| Compound | Symmetry | Case | Functional | Remark | Result | experimental value |
|---|---|---|---|---|---|---|
| rock-salt ZnO | Fm-3m | (001) surface, 10.8 Å film | HSE06@PBE | - | VBM depth below vacuum 6.58 eV | ZnO (P63mc): ionisation energy = 7.82 eV (photoemission threshold) |
| Pb₃K | Pm-3m, cubic | - | PBEsol | - | atomic volume 30.7 Å³ per atom | - |
| rutile ruthenium oxide | - | (001)-oriented surface, 20.1 Å thick | SevenNet-l3i5 (machine-learned potential) | - | surface formation energy 2.03 J m⁻² | - |
| NbHfN₂ | P-6m2, hexagonal | (11-20)-oriented surface, 6.1 Å thick | PBE | - | vacuum work function 3.95 eV | - |
| ordered Si₀.₅Ge₀.₅ | Pm, monoclinic | point defect Hᵢ[0], supercell size: 32 atoms, chemical potential limit: Si-rich | PBE | doubtful: it includes the strain energy of another functional's geometry | formation enthalpy 1.60 eV | - |
| In2AlSb3 | P3m1 | neutral F interstitial, 24-atom cell | PBEsol | - | maximum atomic displacement in the host lattice 0.588 angstrom | - |
| CdSe | Fm-3m | (110) surface, 6.0 Å film | PBE | - | vacuum work function 4.84 eV | - |
| Cu2Sb-type manganese aluminum germanide | P4/nmm, tetragonal | (100)-oriented surface, 9.6 Å thick | PBEsol | - | mean nearest-neighbour (NN) spacing 2.473 angstrom; film thickness t from the outermost nuclear positions 7.991 angstrom; shortest interatomic distance 2.429 angstrom | - |
| theta-CuAl₂ | - | (101)-oriented surface, 7.5 Å thick | optB88-vdW | - | near-Fermi-level density of states (DOS, window half-width ≈ 0.2 eV) 0.373 states/eV per atom | - |
| Ti₈C₅ | R-3m, rhombohedral | point defect V_Ti[0] (3-fold site), supercell size: 26 atoms | r2SCAN | - | mean outward relaxation of the nearest neighbours around the defect 0.087 angstrom; maximum atomic displacement in the host lattice 0.087 angstrom | - |
| W₂CSi | P-6m2, hexagonal | - | PET-MAD-S 1.6 (machine-learned potential) | - | E_f -0.08 eV/atom | - |
| ordered Si₀.₂₅Ge₀.₇₅ | P-6m2, hexagonal | point defect V_Ge[0] (site 2 of 3), supercell size: 32 atoms | PBEsol | - | mean outward relaxation of the nearest neighbours around the defect -0.589 angstrom; maximum atomic displacement in the host lattice 2.113 angstrom | - |